Computed values

With DFT-r2SCAN, we obtain for La1 Li1 O6 Ti2 (I-42m) (P = 9 GPa) (remark: doubtful) a mean electron effective mass of 0.80 m_e.

With PBE+D3, we obtain for ordered Ge0.25Sn0.75O2 (C2/m) a calculated band gap of 1.02 eV.

Calculations on beta-gallium(II) sulfide (P63/mmc) with PBE+D3(BJ) yield a calculated band gap of 1.54 eV. When it is measured, the band gap is 2.5 eV.

Calculations on CoAg2Cu (R3m) (-3% uniaxial strain along [0001]) with PET-OMat-S (machine-learned potential) yield a volume of 14.5 Å³/atom.